GGA-PBEsol gives the (100) facet of orthorhombic PbTi2O5 in Pmmn, #59 (5.6 Å thin film) an ionization potential (IP) of 5.34 eV.
PET-OMat-S (machine-learned potential) predicts that cubic Cr4AgZnSe8 in F-43m, #216 has a Poisson's ratio (Hill) of 0.336, a longitudinal wave speed c_L in a polycrystal of 4.287 km s⁻¹, an isotropic aggregate V_S of 2.129 km s⁻¹ and a Debye temperature from elastic constants of 255.7 K.
HSE gives the (100) facet of monoclinic ordered Cs0.5Rb0.5SbS2 in C2, #5 (15.8 Å thin film) a computed energy gap of 2.67 eV.
r2SCAN+D3(BJ) gives Al_Hf (q = 0) (site 2 of 5) in tetragonal MgHf12Al3 in P4/mmm, #123 (32-atom supercell) a mean density of states in a window of roughly ±0.4 eV centred on E_F of 0.751 states/eV per atom.
MS1 predicts that Ag_Hg in tetragonal HgSe in P42/mnm, #136 (1 of 16 replaced) (remark: doubtful) has a cell spin magnetic moment of 0.499 μB and a largest atomic spin magnetic moment of 0.053 μB.
MS-B86bl predicts that F_i (q = 0) in rhombohedral CsCrTe2 in R3m, #160 (28-atom supercell) has a computed largest energy gap near the Fermi level of 0.703 eV and a computed HOMO-LUMO gap of 0.000 eV.
SevenNet-0 (machine-learned potential) gives monoclinic La2ZnCd2Ga2 in Cm, #8 an isotropic aggregate V_S of 1.381 km s⁻¹ and a Debye temperature from elastic constants of 161.3 K.
vdW-DF2 predicts that tetragonal Pd8In2Bi in P4/mmm, #123 has a mean density of states in a window of roughly ±0.4 eV centred on E_F of 0.428 states/eV per atom.